Calculated properties

Calculations on the (100) surface of Mg2LaZn4 (space group I4/mmm) (6.9 Å film) with PBEsol (remark: doubtful) yield a mean density of states in a window of roughly ±0.2 eV centred on E_F of 0.789 states/eV per atom.
With HSE12, we obtain for BaIrAs2 (space group Cmcm) a mean density of states in a window of roughly ±0.2 eV centred on E_F of 0.275 states/eV per atom.
With HSE06, we obtain for a (001) slab of Hf4VC5 (slab thickness ca. 11 Å, Miller indices {100} in the underlying cubic lattice, Ge substitution at the outermost C positions) a mean density of states in a window of roughly ±0.2 eV centred on E_F of 0.414 states/eV per atom.
With r²SCAN+SOC, we obtain for Mg4IrPtAl2 (space group P-6m2, #187) a mean density of states in a window of roughly ±0.2 eV centred on E_F of 0.416 states/eV per atom.
Calculations on a Zr2TaRh(110) slab (space group P4/mmm, #123) (thickness t = 9.3 Å) with vdW-DF3-opt2 yield a mean density of states in a window of roughly ±0.2 eV centred on E_F of 1.007 states/eV per atom.
With PBEsol, we obtain for a (10-10) slab of ZrNiAuAl (thickness ~11 Å, Pd replacing the outermost Au atoms) a mean density of states in a window of roughly ±0.2 eV centred on E_F of 0.709 states/eV per atom.
Calculations on an Ag9Cu(110) slab (space group Pmmm, #47) (thickness t = 6.9 Å) with r2SCAN (remark: doubtful) yield a mean density of states in a window of roughly ±0.2 eV centred on E_F of 0.237 states/eV per atom.
Calculations on a sheet of ZrTe2 (space group R-3m) (2 layers) with r²SCAN+D3(BJ)-ATM+SOC yield a mean density of states in a window of roughly ±0.2 eV centred on E_F of 0.236 states/eV per atom.